First-principles data

HISS run on Cr2N in P42/mnm (remark: doubtful: it includes the strain energy of another functional's geometry) finished: energy per atom referenced to the P-31m structure = 82.61 meV per atom